Calculated properties

Formula  System  Functional  Remark  Result
amorphous indium-zinc oxide (1:2 In:Zn)  O atom (bonded to 1 In and 3 Zn; 2.96 Å from the defect) at an O vacancy holding one H (charge +1; as H on metal; the missing O was bonded to 2 In and 1 Zn; nearest metals Zn at 1.8 Å, In at 2.0 Å, In at 2.3 Å, In at 3.2 Å and Zn at 3.5 Å)  r2SCAN  not checked against measurements; a learned potential made the glass; without the cell's charged background, about 0.2 eV higher per unit of positive charge; with the core hole its sign may differ  O 1s binding energy shift without final-state effects, relative to the O average in the defect-free film 0.37 eV; initial-state O 1s core-level binding energy shift relative to the same atom in the defect-free structure 0.09 eV
gaseous Me2C=CH2  name: isobutene  binary-encounter-Bethe (BEB) theory on G0W0 levels//ωB97X-D3(BJ)  not checked against measurements  electron energy at the ionization cross section maximum 72 eV